Computed values

When TiNbRe2 (space group Fm-3m) is calculated with the Boltzmann equation for a metal (r2SCAN, scaled by Ziman's formula, with PBEsol's spin-orbit correction), the Ziman resistivity ρ_e-ph at T = 77 K (r²SCAN plus SOC correction, if any) is 0.80 μΩ-cm.
When TiNb₄Mo₃ (space group #47) is calculated with DFT-PBEsol, the phonon-limited electrical resistivity at room temperature in the lowest-resistivity direction is 13.02 μΩ-cm, the ρ_max/ρ_min over crystal directions is 1.73, the electron-phonon resistivity at 77 K in the Ziman approximation is 2.25 μΩ-cm, the phonon-limited TCR at room temperature is 0.370 % per K, the Drude relaxation time at room temperature is 7.5 fs and the unscreened plasma energy ħω_p calculated with the PBEsol functional is 6.18 eV.
We ran DFT (r2SCAN) on Sc₂Zr₂O₇ (space group #12) and found that its computed electronic band gap is 4.87 eV.
When LiMgIn (space group P63/mmc) is calculated with r2SCAN+rVV10, the net spin moment is 0.00 μB per atom.